Simulation summary

## wurtzite ZnO (space group P63mc, No. 186), Zn monovacancy, charge +1, spin 3/2, about C3v symmetry, nucleus: Zn with 4 O at 1.91 to 2.00 Å, 3.29 Å from the atom with the most spin, mean of 3 alike
PBEsol on HSE06 geometries results
⁶⁷Zn electric quadrupole coupling e²qQ/h: -10.3 MHz
net spin within the atom's Voronoi cell: 0.014 electrons